DFT results

## RaSr$_2$Bi$_2$ (P-3m1)
r2SCAN+rVV10 results
D$_{calc}$: 5.96 g/cm³
ΔE vs. competing phases: -2 meV atom⁻¹
cohesive energy per atom: 3.22 eV atom⁻¹

## Cs5GdTe4 (P-4m2)
DFT-PBE results
D$_{calc}$: 3.58 g/cm³
ΔE vs. competing phases: 63 meV atom⁻¹
cohesive energy per atom: 2.82 eV atom⁻¹

## CuAu3S2 (C2/m)
DFT-r2SCAN results
D$_{calc}$: 8.53 g/cm³
cohesive energy per atom: 3.47 eV atom⁻¹

## Ba$_3$Nb$_2$Tc$_2$O$_{12}$ (P4/mmm)
DFT-r2SCAN results
D$_{calc}$: 6.33 g/cm³
ΔE vs. competing phases: 31 meV atom⁻¹
cohesive energy per atom: 6.17 eV atom⁻¹

## ErIr2B2 (Fddd)
DFT-PBE results
D$_{calc}$: 13.06 g/cm³
ΔE vs. competing phases: -37 meV atom⁻¹
electronic density of states at the Fermi level N(E$_F$): 0.44 per eV per atom

## Ni$_6$Ge$_2$P (P-6)
DFT-r2SCAN results
D$_{calc}$: 8.41 g/cm³
ΔE vs. competing phases: 42 meV atom⁻¹
cohesive energy per atom: 4.68 eV atom⁻¹
electronic density of states at the Fermi level N(E$_F$): 0.23 per eV per atom

## RbFeTe$_2$ (I-4m2)
r2SCAN+rVV10 results
D$_{calc}$: 5.00 g/cm³
ΔE vs. competing phases: 71 meV atom⁻¹
cohesive energy per atom: 3.25 eV atom⁻¹

## Co3Si4O12 (C2/m)
DFT-r2SCAN results
D$_{calc}$: 3.66 g/cm³
ΔE vs. competing phases: 89 meV atom⁻¹
cohesive energy per atom: 5.85 eV atom⁻¹

## RbCuGe$_2$S$_5$ (P222$_1$)
r2SCAN+rVV10 results
D$_{calc}$: 3.83 g/cm³
ΔE vs. competing phases: 49 meV atom⁻¹
cohesive energy per atom: 3.78 eV atom⁻¹

## NiMnO2 (Fd-3m)
DFT-r2SCAN results
D$_{calc}$: 6.18 g/cm³
ΔE vs. competing phases: 75 meV atom⁻¹
cohesive energy per atom: 4.93 eV atom⁻¹

## Sr$_8$Fe$_2$P$_2$S$_7$ (C2/m)
r2SCAN+rVV10 results
D$_{calc}$: 3.85 g/cm³
cohesive energy per atom: 4.83 eV atom⁻¹
electronic density of states at the Fermi level N(E$_F$): 0.097 per eV per atom

## TlPd$_3$Se$_5$ (P31m)
DFT-r2SCAN results
D$_{calc}$: 7.84 g/cm³
ΔE vs. competing phases: 82 meV atom⁻¹
cohesive energy per atom: 3.33 eV atom⁻¹
electronic density of states at the Fermi level N(E$_F$): 0.46 per eV per atom

## Y$_2$MnSbO$_7$ (Imma)
r2SCAN+U results
D$_{calc}$: 5.79 g/cm³
ΔE vs. competing phases: 8 meV atom⁻¹

## Nb$_5$C$_4$ (P-3m1), no spin
DFT-PBE results
D$_{calc}$: 7.71 g/cm³
cohesive energy per atom: 7.93 eV atom⁻¹
electronic density of states at the Fermi level N(E$_F$): 0.51 per eV per atom

## CeIrAl$_4$ (Cmcm)
DFT-r2SCAN results
D$_{calc}$: 6.46 g/cm³
ΔE vs. competing phases: 76 meV atom⁻¹
cohesive energy per atom: 4.96 eV atom⁻¹
electronic density of states at the Fermi level N(E$_F$): 0.49 per eV per atom

## InTaS$_3$I (P2$_1$/m)
r2SCAN+rVV10 results
D$_{calc}$: 5.74 g/cm³
ΔE vs. competing phases: 118 meV atom⁻¹
cohesive energy per atom: 4.45 eV atom⁻¹
electronic density of states at the Fermi level N(E$_F$): 0.31 per eV per atom